WC run on Cd2Mg2HgZnS6 in Cm, No. 8 finished: ΔE_mix vs. Cm Cd2Hg3ZnS6 and Cm Cd2Mg3ZnS6 = -2.597 meV/atom